Simulation summary

Formula & Symmetry & System & Functional & Remark & Result & experimental value \\
\hline
Mo$_{3}$Cr & Fm-3m, no. 225 & pressure: 5 GPa & vdW-DF2 & doubtful & mean Fermi speed 3.392 10⁵ m/s & - \\
mercury oxide (HgO) & Pm-3m, no. 221 & - & DFT (r2SCAN) & - & electronic density of states near the Fermi level (within about 0.2 eV) 0.462 states/eV per atom; mean Fermi speed 1.768 10⁵ m/s & - \\
In$_{8}$Ag & I4/mmm, no. 139 & pressure: 4 GPa & DFT (r2SCAN) & - & volume per atom 23.3 Å³ per atom & - \\
Ni$_{5}$PtFeMn & Amm2, no. 38 & - & r2SCAN+rVV10 & - & theoretical electronic band gap 0.00 eV & - \\
MgCdS2 & P3m1 & - & DFT (PBEsol) & - & hole eff. mass (directional harmonic avg.) 0.505 m_e & - \\
calcite-type aluminium orthoborate & - & - & DFT (r2SCAN) & - & energy at which optical absorption first reaches 10 per micrometre 8.151 eV; reflectance at 589 nm 7.152 %; refractive index n (λ = 589 nm) 1.730; extinction coefficient k at 589 nm 0.000 & - \\
ZrBa$_{2}$GeO$_{6}$ & P4/mmm, no. 123 & - & rigid-ion Morse (force field) & - & K$_{0}$ 184 GPa & - \\
hcp Co & P63/mmc & - & PBEsol+SOC & - & magnetic moment per atom 1.54 Bohr magnetons per atom & saturation moment per atom 1.72 μB (extrapolated to 0 K) \\
NbCs$_{3}$Se$_{2}$Te$_{2}$ & Fmm2, no. 42 & - & hybrid DFT (HSE06) & - & theoretical smallest direct gap 2.368 eV; hole eff. mass (directional harmonic avg.) 1.356 m_e & - \\
AlNiCoSi$_{2}$ & P2/c, no. 13 & - & HSE12s & - & theoretical electronic band gap 0.00 eV & - \\
CuNi$_{2}$Ru$_{3}$ & P4mm, no. 99 & constrained to the Co$_{3}$Ni$_{2}$Cu lattice & DFT (PBEsol) & - & nearest-neighbor distance averaged over all atoms 2.412 Å; average nearest-neighbor distance at the 12-coordinate Ru site 2.481 Å & - \\
Fe7Cr6 & R-3m & -1% biaxial strain in the (0001) plane & DFT (PBEsol) & - & volume per atom 10.6 Å³ per atom & - \\
beryllium diphosphide (BeP$_{2}$) & P2$_{1}$/c, no. 14 & pressure: 5 GPa & hybrid DFT (HSE06) & - & theoretical smallest direct gap 1.743 eV & - \\
Sc5Ir4Ga & P4/mmm & on the lattice of Sc5Co4Ga & vdW-DF2 & - & theoretical electronic band gap 0.00 eV & - \\
SrLa2Cu3Ag3 & P-62m & -0.8% uniaxial strain along [11-20] & DFT (r2SCAN) & - & volume per atom 23.3 Å³ per atom & - \\
Au$_{9}$NiAg$_{2}$ & C2/m, no. 12 & - & HISS & - & theoretical electronic band gap 0.00 eV & - \\
Pt$_{2}$V$_{2}$S$_{6}$TeSe & P1, no. 1 & FM ordering & rVV10 & - & electronic density of states near the Fermi level (within about 0.4 eV) 0.436 states/eV per atom; spin polarisation in the vicinity of the Fermi level 56.20 %; maximum spin magnetic moment on a single atom 1.079 μ_B & - \\
AlFeCo & I4mm, no. 107 & - & SevenNet-l3i5 (machine-learned potential) & doubtful: it relaxed to a cell whose proportions differ from the given one's by over 8% & lowest q = 0 optical phonon frequency ν$_{opt}$ (minus sign if imaginary) 218.9 cm-1 & - \\
ordered In$_{0.5}$Sc$_{0.5}$N & P-3m1, no. 164 & - & hybrid DFT (HSE06) & doubtful: it includes the strain energy of another functional's geometry & enthalpy of formation -0.88 eV atom⁻¹ & - \\
CuSc$_{6}$TeSe & P-6, no. 174 & - & r2SCAN+SOC & - & electronic density of states near the Fermi level (within about 0.4 eV) 1.003 states/eV per atom & - \\
LuCo & Cmcm & - & MS-PBEl & - & mean Fermi speed 1.899 10⁵ m/s & - \\
HgCd$_{3}$Se$_{2}$Te$_{2}$ & Amm2, no. 38 & - & hybrid DFT (HSE06) & - & energy at which optical absorption first reaches 10 per micrometre 2.506 eV; reflectance at 589 nm 22.76 %; refractive index n (λ = 589 nm) 2.793; extinction coefficient k at 589 nm 0.277; refractive index n (λ = 193 nm) 1.720; extinction coefficient k at 193 nm 1.747 & - \\
Sc$_{4}$Ba$_{3}$O$_{9}$ & R-3, no. 148 & - & GW (G0W0@PBEsol) & - & theoretical smallest direct gap 5.544 eV & - \\
B$_{4}$N$_{3}$P & Amm2, no. 38 & - & GFN1-xTB (tight binding) & - & volume per atom 7.4 Å³ per atom & - \\
MgSr$_{2}$BaAs$_{2}$O & I4mm, no. 107 & - & hybrid DFT (HSE06) & - & D$_{calc}$ 4.470 g/cc; nearest-neighbor distance averaged over all atoms 2.533 Å; lattice parameter a 4.908 Å; c-axis lattice parameter 15.51 Å; average distance from the As site to its first coordination shell 3.407 Å & - \\
CdPb$_{3}$Te$_{4}$ & R-3m, no. 166 & - & GW (G0W0@r2SCAN) & - & theoretical electronic band gap 0.77 eV & - \\
Zn4Sn3SiP8 & C2 & +1.2% biaxial strain in the (001) plane & DFT (PBEsol) & - & theoretical electronic band gap 0.92 eV & - \\
RhLuNaSb & P-42m, no. 111 & - & DFT (r2SCAN) & - & configurational energy (F-43m ordering taken as zero) 150.3 meV atom⁻¹ & - \\
ordered W$_{1.5}$Mo$_{1.5}$Pt & P-4m2, no. 115 & ε$_{biax}$ = -1.2% in the (001) plane & DFT (PBEsol) & - & volume per atom 15.1 Å³ per atom & - \\
Bi$_{4}$Sr$_{4}$K$_{2}$RbCs & I4mm, no. 107 & (001)-plane biaxial strain: +1.6%, cell clamped out of plane & DFT (PBEsol) & - & conduction-band effective mass 0.15 m_e & - \\
BiCo$_{3}$ & I4/mmm, no. 139 & - & DFT (PBEsol) & - & polycrystalline longitudinal elastic wave velocity v$_{l}$ 4.579 km/s; v$_{t}$ (polycrystal) 2.231 km/s; θ$_{D}$ from the mean sound velocity 316.8 K & - \\
Ni$_{5}$Fe & C2/m, no. 12 & - & DFT (PBEsol) & - & magnetic moment per atom 0.95 Bohr magnetons per atom & - \\